A Fe_Al center in Al₇BN₈ (Cm) (ordered alloy, 4b site with 4 N nearest neighbors at an average distance of 1.90 Å, under the growth conditions most favorable for the defect, Δμ_Fe = 0 eV and Δμ_Al = -2.23 eV relative to the elemental phases) was studied in r²SCAN with HSE06 band edges (remark: the host itself is unstable; the chemical potentials are unsure; an unsure finite-size correction; not checked against measurements), where its formation energy at the VBM for charge state +3 equals -1.38 eV and its formation energy at the VBM for charge state -3 equals 14.66 eV.
Within r²SCAN+rVV10 with HSE06 band edges, interstitial Ti in BiSbTe3 (P2/m) (an ordered alloy, in the growth that favours it most, with chemical potentials relative to the elements of -2.07 eV for Ti) (remark: an unsure finite-size correction; a lower state may be missing; the defect may not keep this charge in a larger cell; not checked against measurements) is found to have a formation energy at the VBM for charge state -1 of 3.16 eV and a formation energy at the VBM for charge state -2 of 4.04 eV.
A Sr_Bi center in alpha-bismuth telluride (dopant-favourable growth limit, (Δμ_Sr, Δμ_Bi) = (-4.04, -0.67) eV with respect to the elements) was studied in r²SCAN+rVV10 with HSE06 band edges (remark: not checked against measurements), where its formation energy at the VBM for charge state -1 equals 0.93 eV and its formation energy for EF in the middle of the band gap equals 0.51 eV.
Within r²SCAN with HSE06 band edges + a polaron self-interaction correction, P on Se's site in Zn4SeS3 (P-43m) (an ordered alloy, in the growth that favours it most, with chemical potentials relative to the elements of -0.4 eV for P and -1.5 eV for Se) (remark: not checked against measurements) is found to have a formation energy at the VBM for charge state 0 of 1.20 eV.
Within r²SCAN with HSE06 band edges, a Co_La center in hexagonal lanthana (P3̄m1) (dopant-favourable growth limit, (Δμ_Co, Δμ_La) = (-2.03, -7.53) eV with respect to the elements) (remark: an unsure finite-size correction; not checked against measurements) is found to have a formation energy at the VBM for charge state -4 of 17.77 eV.
Ru on Ga's site in GaAl3P4 (P-43m) (an ordered alloy, in the growth that favours it most, with chemical potentials relative to the elements of -0.7 eV for Ru and -0.37 eV for Ga) was studied in r²SCAN with HSE06 band edges (remark: the defect may not keep this charge in a larger cell; an unsure finite-size correction; not checked against measurements), where its formation energy at the VBM for charge state -3 equals 9.96 eV.
A Rh_Hf center in ordered Hf₀.₅Zr₀.₅O₂ (P1̄) (chemically ordered alloy, elemental reservoirs (Δμi = 0 for all species)) was studied in HSE06 (remark: a hybrid suits this metal reservoir poorly; not checked against measurements), where its formation energy at the VBM for charge state -3 equals 20.01 eV.
Within r²SCAN with HSE06 band edges, a Niᵢ center in ordered Mg₀.₂₅Zn₀.₇₅Se (P4̄3m) (ordered phase of the alloy, optimal growth conditions for incorporation, Ni chemical potential 0 eV relative to its elemental reference) (remark: a lower state may be missing; not checked against measurements) is found to have a formation energy at the VBM for charge state +2 of -0.07 eV, a formation energy at the VBM for charge state +1 of 0.40 eV, a formation energy at the VBM for charge state 0 of 1.92 eV, a formation energy at the VBM for charge state -1 of 5.43 eV and a formation energy for EF in the middle of the band gap of 1.72 eV.